DFT results

At the DFT (PBE) level, the Ni-Zn-Pt compound Ni₃ZnPt₂ (C2/m, No. 12) shows a total magnetic moment per atom of 0.27 μ_B/atom.
According to DFT (PBEsol), the Fe-Co-Ni compound Fe₃Co₂Ni (P4/mmm, No. 123) has a total magnetic moment per atom of 2.11 μ_B/atom.
At the r2SCAN+rVV10 level, a thin (110)-oriented layer of hafnium cobalt silicide HfCoSi (≈8-Å-thick layer, indices in the ordered crystal's lattice basis) shows a total magnetic moment per atom of 0.00 μ_B/atom.
According to DFT (PBEsol), the W-Mn compound WMn (Cmm2, No. 35) has a total magnetic moment per atom of 0.60 μ_B/atom.
According to optB88-vdW, ferrite (Fe) has a total magnetic moment per atom of 2.19 μ_B/atom. Measurements on it find a saturation moment per atom of 2.22 μB (from saturation magnetisation).
At the DFT-LDA level, a 2D sheet of 1T-CrTe₂ (P3̄m1, No. 164) (thickness of 2 layers) shows a total magnetic moment per atom of 0.80 μ_B/atom.
At the HSE06 hybrid DFT level, the hafnium tantalum titanium oxide HfTaTi₂O₈ (Cmm2, No. 35) shows a total magnetic moment per atom of 0.08 μ_B/atom.
According to DFT (PBE), Na2RuO3 (C2/m) has a total magnetic moment per atom of 0.33 μ_B/atom.
According to DFT-LDA, a 2D sheet of CdI2-type FeI₂ (thickness of 2 layers) has a total magnetic moment per atom of 1.33 μ_B/atom.
At the DFT-LDA level, a (112̄0)-oriented surface of Rh-Co compound RhCo (P6̄m2, No. 187) (6.5 Å slab) shows a total magnetic moment per atom of 1.22 μ_B/atom.
According to DFT (PBE), the (110) L10 MnGa surface (P4/mmm, No. 123) (7.7 Å slab) (remark: doubtful) has a total magnetic moment per atom of 1.34 μ_B/atom.
According to DFT (PBE), the (110) H₄FeO₂Cl₂ surface (C2/m, No. 12) (17.3 Å slab) has a total magnetic moment per atom of 0.44 μ_B/atom.
According to DFT (PBE), Sr₃ZrTiRuO₉ (P3m1, No. 156) has a total magnetic moment per atom of 0.13 μ_B/atom.
According to PBE+D3(BJ), the vanadium manganese oxide VMn₃O₈ (R3̄m, No. 166) has a total magnetic moment per atom of 0.83 μ_B/atom.
According to revPBE, RhCu (P-6m2) has a total magnetic moment per atom of 0.15 μ_B/atom.
According to DFT (PBE), the Mn-Fe-Ni compound MnFeNi₂ (Pmmm, No. 47) has a total magnetic moment per atom of 1.87 μ_B/atom.
According to DFT-LDA, the (110) D03 Fe₃Al surface (6.0 Å slab) has a total magnetic moment per atom of 1.65 μ_B/atom.
According to r2SCAN meta-GGA, the (0001) surface of Co2Ni (P-3m1) (6.0 Å film) has a total magnetic moment per atom of 1.51 μ_B/atom.
According to DFT (PBEsol), a thin (0001)-oriented layer of Co (approximately 8 Å thick, with Pd on the outermost Co sites) has a total magnetic moment per atom of 0.93 μ_B/atom.
According to DFT (PBE), the (110) B2 CoFe surface (Pm3̄m, No. 221) (5.9 Å slab) has a total magnetic moment per atom of 2.21 μ_B/atom.
At the DFT (PBEsol) level, the copper vanadium oxide CuV₂O₆ (P1̄, No. 2) shows a total magnetic moment per atom of 0.11 μ_B/atom.
According to HSE06 hybrid DFT, a sheet of CrBr3 (R-3) (1 layer) has a total magnetic moment per atom of 0.75 μ_B/atom.
According to DFT (PBE), a 2D sheet of CdCl2-type CoCl₂ (1 ML) has a total magnetic moment per atom of 1.00 μ_B/atom.
According to DFT (PBEsol), a (001)-oriented surface of Co-Ni compound Co₂Ni₃ (Immm, No. 71) (12.2 Å slab) has a total magnetic moment per atom of 1.07 μ_B/atom.
According to r2SCAN meta-GGA, the Co-Pd compound CoPd (P6̄m2, No. 187) has a total magnetic moment per atom of 1.16 μ_B/atom. Experimentally, CoPd (phase not stated) has a saturation moment per atom of 1.16 μB.
According to vdW-DF-cx, the (001) surface of FeCo2 (Cmcm) (10.2 Å film) has a total magnetic moment per atom of 1.86 μ_B/atom.
At the DFT (PBE) level, the titanium ruthenium oxide TiRuO₄ (Cmmm, No. 65) shows a total magnetic moment per atom of 0.23 μ_B/atom.
At the r2SCAN meta-GGA level, a thin (110)-oriented layer of sodium lanthanum oxide NaLaO₂ (approximately 8 Å thick, with Dy on the outermost La sites) shows a total magnetic moment per atom of 0.50 μ_B/atom.
According to DFT-LDA, the (001) rutile VO₂ surface (7.0 Å slab) has a total magnetic moment per atom of 0.11 μ_B/atom.
According to r2SCAN+rVV10, CrTe (Fm-3m) has a total magnetic moment per atom of 2.00 μ_B/atom. Experiment gives CrTe (P63/mmc) a saturation moment per atom of 1.2 μB.
At the DFT (PBEsol) level, the tantalum molybdenum iridium silicide TaMoIr₂Si₂ (Pmc2₁, No. 26) shows a total magnetic moment per atom of 0.08 μ_B/atom.
According to DFT-LDA, a (112̄0)-oriented surface of Pd-Ni compound PdNi (R3̄m, No. 166) (4.0 Å slab) has a total magnetic moment per atom of 0.57 μ_B/atom.